Simulation summary

According to r2SCAN+rVV10, SiMe3Cl adsorbed on chlorinated rutile TiO2(110), with 2.6 terminal Cl and 2.6 bridging Cl per nm² (coverage 0.87 × 10¹⁴ cm⁻², molecular state) has a shortest adsorbate–surface Cl–Ti distance of 2.82 angstrom, a maximum change in Si–Cl bond length upon adsorption of 0.063 angstrom and a maximum change in Si–C bond length upon adsorption of -0.012 angstrom.